First-principles data

With BKS (force field), we obtain for SiO2 in P3_221, no. 154 (under an applied pressure of 9 GPa) an enthalpy relative to the rutile structure of 283.9 meV/atom.
With PBEsol, we obtain for ZnF2 in Pnma, no. 62 (under an applied pressure of 2.5 GPa) an enthalpy relative to the rutile structure of 102.3 meV/atom.